Simulation summary

Q: What does HSE06 on r2SCAN geometries give for a Ga atom (bonded to 5 O; 2.41 Å from the defect) at interstitial H (charge +1; as a hydroxyl; nearest metals Zn at 2.3 Å, Ga at 2.4 Å, Zn at 2.4 Å, In at 2.6 Å and Zn at 2.7 Å) in non-crystalline InGaZnO₄ formed by cooling at 3 kelvin per picosecond (remark: such values missed their lab check; a learned potential made the glass)?
A: The ⁷¹Ga C_Q is 12.3 MHz.